Calculated properties

SOGGA gives ScTi₃Ni₈ in R3m, No. 160 a computed band-gap energy of 0.00 eV.

BEEF-vdW gives the (110) surface of Ba₅Ag in P4/mmm, No. 123 (11.7 Å thick film) an average DOS within approximately ±0.2 eV of the Fermi level of 1.476 states/eV per atom.

EAM (force field) gives Fe₉PtPd₂ in P3̄m1, No. 164 a volume per atom of 12.4 Å^3/atom.

PBEsol predicts that Zr₅TaRu₈Ga₂ in P2/m, No. 10 has a ΔH_f of -0.61 eV/atom.

PET-OMAD-S (machine-learned potential) predicts that the (110) surface of full-Heusler TiRu₂Ge (6.4 Å thick film) has a surface energy γ of 2.38 J/m2.

HSE06 predicts that oxygen on the chlorine site in Cs₂SeF₂Cl₄ in I4/mmm, No. 139 (1/16 substitution) has a computed widest DOS gap near the Fermi level E_F of 2.383 eV, a computed HOMO-LUMO gap of 1.131 eV, a cell spin magnetic moment of 1 Bohr magnetons and a maximum site-projected spin moment of 0.295 Bohr magnetons.

vdW-DF2 predicts that the (101̄0) surface of BaO in P6₃/mmc, No. 194 (7.8 Å thick film) has a computed band-gap energy of 1.25 eV. When bulk BaO (Fm-3m) is measured, the band gap is 4.2 eV (single crystal).

MACE-MPA-0 (machine-learned potential) predicts that scandium on the uranium site in C15 UAl₂ (1/8 substitution) has a substitution energy of -0.80 eV.

SevenNet-0 (machine-learned potential) predicts that SrNiSiN in P4/nmm, No. 129 (remark: doubtful: it relaxed to a cell whose proportions differ from the given one's by over 8%; without LO-TO splitting) has a top zone-centre optical mode of 749 cm^-1.

MACE-MPA-0 (machine-learned potential) predicts that Mg₂Au₃AgHg₃ in Cm, No. 8 has a ΔH_f of -0.19 eV/atom.

MACE-MPA-0 (machine-learned potential) predicts that Ta₅Pt in Cmmm, No. 65 has a Θ_D (elastic) of 243.2 K.

PBEsol predicts that the (112̄0) surface of TlNiGaF₆ in P312, No. 149 (10.4 Å thick film) has an E_vac − E_CBM of 5.18 eV.

HSE06 gives the (11-20) surface of BaPdO3 in P63mc (8.5 Å film) an average distance from each atom to its closest neighbor of 2.114 Å, a slab thickness d between the centres of the outermost atoms of 8.104 Å and a min. internuclear distance of 1.955 Å.

MS1 gives bismuth on the antimony site in GaAl₃Sb₄ in I4̄2m, No. 121 (1/20 substitution) a computed widest DOS gap near the Fermi level E_F of 1.047 eV and a computed HOMO-LUMO gap of 1.047 eV.

r2SCAN predicts that a neutral palladium monovacancy in PdZn₃ in C2/m, No. 12 (cell size N_atoms = 32) has an avg. 1NN radial relaxation around the defect (+ outward, − inward) of -0.034 Å and a maximum atomic displacement in the host lattice of 0.055 Å.

rev-vdW-DF2 gives Al₂Te₂ClI in P1, No. 1 a directional harmonic mean hole mass ⟨1/m_h*⟩⁻¹ of 0.582 mₑ.